Simulation summary

rhombohedral MgBe6C2N2 (space group R3m, No. 160) by DFT (r2SCAN) → computed band-gap energy 1.28 eV
MoPO4 (space group Cmcm) by r²SCAN+U → maximum atomic magnetic moment μ_max 1.76 μ_B, magnetisation μ_0M 0.00 T, lowest energy among non-FM spin configurations, referenced to FM -25.8 meV per magnetic atom
rhombohedral LiBe2AlO4 (space group R3m, No. 160) by DFT (r2SCAN) → mean atomic volume 7.4 A^3/atom
hexagonal Cu2HfO3 (space group P-62m, No. 189) by DFT (r2SCAN) → total magnetic moment per atom 0.00 Bohr magnetons per atom
monoclinic MnFeF6 (space group P21/c, No. 14) by r²SCAN+U → mean atomic volume 12.7 A^3/atom
P8Se3S17 (space group C2) by DFT (r2SCAN) → density ρ 2.37 g cm⁻³, energy relative to competing phases 47 meV per atom, cohesive energy (E_coh) 3.19 eV per atom
orthorhombic K3MoN3 (space group Cmcm, No. 63), (100) surface plane by DFT (r2SCAN) → surface formation energy 0.54 J/m^2
orthorhombic Ni5Zn (space group Pmmn, No. 59), (010) surface plane by DFT (r2SCAN) → surface formation energy 1.89 J/m^2
trigonal BiSbS (space group P3m1, No. 156) by r²SCAN+rVV10 → density ρ 7.00 g cm⁻³, energy relative to competing phases 31 meV per atom, cohesive energy (E_coh) 3.03 eV per atom, N(E_F) 0.05 per eV per atom
tetragonal Na4Mg4Pb3 (space group I4/mmm, No. 139) by DFT (r2SCAN) → density ρ 4.75 g cm⁻³, cohesive energy (E_coh) 1.99 eV per atom, N(E_F) 0.041 per eV per atom
monoclinic Ag3NiNbO5 (space group C2/m, No. 12) by r²SCAN+U (remark: the magnetic order is undecided) → maximum atomic magnetic moment μ_max 1.67 μ_B, magnetisation μ_0M 0.00 T, lowest energy among non-FM spin configurations, referenced to FM -1 meV per magnetic atom
tetragonal AgCrVO4 (space group P4/nmm, No. 129) by r²SCAN+U → maximum atomic magnetic moment μ_max 2.19 μ_B, magnetisation μ_0M 0.00 T, lowest energy among non-FM spin configurations, referenced to FM -44 meV per magnetic atom
NiAs-type MnO (space group P63/mmc), start: HSE06 by DFT (HSE06) → HSE06 band gap before the G0W0 quasiparticle correction 2.97 eV
rhombohedral W4Cr (space group R-3m, No. 166) by DFT (r2SCAN) → total magnetic moment per atom 0.00 Bohr magnetons per atom
tetragonal Na4CrF6 (space group P4/mmm, No. 123) by r²SCANh → computed band-gap energy 2.86 eV
monoclinic IrVO3 (space group Pm, No. 6) by r²SCAN+U (remark: the magnetic order is undecided) → maximum atomic magnetic moment μ_max 0.86 μ_B, magnetisation μ_0M 0.23 T, unsigned degree of spin polarisation at E_F 7 %, lowest energy among non-FM spin configurations, referenced to FM 1 meV per magnetic atom